Simulation summary

TiNbCu4 in Amm2 (biaxial ε_∥ = -0.5%, (001) plane) was studied in DFT (r2SCAN), where its maximum first-shell Cu–neighbour separation r_max equals 2.883 Å and its ε_zz (z normal to the (001) plane) equals 0.561 %. chalcostibite-type CuSbSe2 (biaxial ε_∥ = -2%, (010) plane) was studied in DFT (PBE), where its maximum first-shell Cu–neighbour separation r_max equals 2.433 Å and its ε_zz (z normal to the (010) plane) equals 1.459 %. CuZn3O4 in C2/m (-1.5% biaxial strain in the (001) plane) was studied in DFT (LDA), where its maximum first-shell Cu–neighbour separation r_max equals 1.964 Å and its ε_zz (z normal to the (001) plane) equals 1.750 %. AgCuIn in Cm (+2% biaxial strain in the (001) plane) was studied in DFT (PBEsol), where its maximum first-shell Cu–neighbour separation r_max equals 3.437 Å and its ε_zz (z normal to the (001) plane) equals -3.328 %. CuInSnO4 in Pmc21 (at 10 GPa) was studied in DFT (r2SCAN), where its maximum first-shell Cu–neighbour separation r_max equals 2.243 Å and its relative volume change equals -6.470 %. CuSe in Cmcm (+2.25% uniaxial strain along [001]) was studied in DFT (r2SCAN), where its maximum first-shell Cu–neighbour separation r_max equals 2.504 Å and its mean transverse strain ε_trans equals -0.260 %. MoNiCuAl in Pmmm (-1% biaxial strain in the (001) plane) was studied in DFT (PBEsol), where its maximum first-shell Cu–neighbour separation r_max equals 2.655 Å and its ε_zz (z normal to the (001) plane) equals 1.266 %. Ag3Cu3Sn2 in Amm2 (biaxial ε_∥ = -1%, (010) plane) was studied in DFT (PBE), where its maximum first-shell Cu–neighbour separation r_max equals 3.339 Å and its ε_zz (z normal to the (010) plane) equals 1.525 %. Within DFT (PBE), CoCuZn4Hg4 in Cmm2 (-1.2% [100] uniaxial strain) is found to have a maximum first-shell Cu–neighbour separation r_max of 2.790 Å and a mean transverse strain ε_trans of 0.413 %. Within DFT (PBE), Cu5CoSn2 in Pmm2 is found to have a maximum first-shell Cu–neighbour separation r_max of 3.055 Å.